{"formula": "aluminum nitride", "case": "P replacing N", "xc": "r2SCAN with HSE06 band edges", "remark": "the host's gap may be too narrow", "(+/0) donor level above the valence band [eV]": 1.15, "(+/0) donor level below the conduction band [eV]": 4.45}
{"formula": "gas-phase dissociation SeH(OtBu)⁻ → SeH + OtBu⁻", "xc": "ωB97M-V//ωB97X-D3(BJ)", "remark": "not checked against measurements", "ΔE_diss(0 K) [eV]": 0.99}
{"formula": "clean NiSi(010) (Pnma setting, b the shortest axis)", "case": "surface Si atom (bonded to H, 4 Ni and Si; 0.1 Å above the adsorbate-free surface's top heavy atom) beside reacted HI (split into I (on Si) and H (on Si)), coverage 0.89 per nm²", "xc": "r2SCAN on r2SCAN+rVV10 geometries", "remark": "the thin slab distorts; the surface is metastable, as it has a lower form; other products may be lower", "Si Bader charge (ground state) [e]": 0.86, "Q_Bader of Si (final state, incl. core-hole charge) [e]": -0.06}
{"formula": "diamond cubic Si", "sg": "Fd-3m", "case": "interstitial Nb, charge +1, spin 1, about C3v symmetry, nucleus: Si with 4 Si at 2.35 to 2.44 Å and 1 Nb at 2.75 Å, 2.75 Å from the atom with the most spin, mean of 3 alike", "xc": "hybrid DFT (HSE06)", "remark": "sensitive to the k-mesh", "Voronoi spin population of the atom [electrons]": 0.119, "N_s↑ − N_s↓ in the atom's PAW sphere [electrons]": 0.002, "p-projected spin magnetization within the atom's PAW sphere [electrons]": 0.042}
{"formula": "reaction Ru(EtCp)(dmpd)* → Ru(EtCp)* + dmpd* on Ru(0001) precovered with 0.6 dmpd per nm²", "case": "1.59 nm² cell, dmpd: 2,4-dimethylpentadienyl", "xc": "optB88-vdW//rev-vdW-DF2", "remark": "the same calculation in rev-vdW-DF2 missed its lab check on clean surfaces' barriers; the path may rise further; any barrier to entering the layer is left out; only an estimate, as no saddle converged; further bonds break past the saddle", "E_TS relative to the gas-phase reactant [eV]": -0.32}
{"formula": "reaction Ir(acac)* → Ir(CH3C(O)CHC(CH2)O)* + H* on Al/Ir-terminated IrAl(110)", "case": "acac: acetylacetonate", "xc": "RPBE//rev-vdW-DF2", "transition-state energy relative to the adsorbed reactant [eV]": 0.59}
{"formula": "Al-substituted rutile TiO2 (12-f.u. supercell, 2 Al_Ti, 1 oxygen vacancy)", "case": "one quasi-random cell, stress-free, space group P1", "xc": "DFT-PBEsol", "remark": "not checked against measurements", "calculated bandgap energy [eV]": 1.97}
{"formula": "gas-phase reaction Zr(OMe)4 → ZrH(OMe)3 + HCHO", "xc": "r2SCAN-D4//PBE0-D3(BJ)", "remark": "not checked against measurements", "reaction enthalpy at 298 K [kJ/mol]": 259.0}